Compound	Functional	Remark	d<sub>min</sub>(Al–Ni), adsorbate Al to surface Ni [Å]	Shortest bond between an Al atom of the adsorbate and an Al atom of the surface [Å]	d<sub>min</sub>(C–Ni), adsorbate C to surface Ni [Å]	d<sub>min</sub>(C–Al), adsorbate C to surface Al [Å]	Maximum Al-C bond length within the adsorbate [Å]	Longest intra-adsorbate C-C bond length [Å]
Al(CH<sub>3</sub>CH(CH<sub>2</sub>)CH<sub>3</sub>)2Cp adsorbed on the Al/Ni-terminated NiAl(110) surface	rev-vdW-DF2	some starts fell apart, so it may be short-lived	2.54	3.01	2.31	2.44	2.33	1.54